DFT results

1. Zr2ZnN (Cmcm): r2SCAN (remark: without LO-TO splitting) highest phonon wavenumber at q = 0 (without LO–TO splitting) 537 cm-1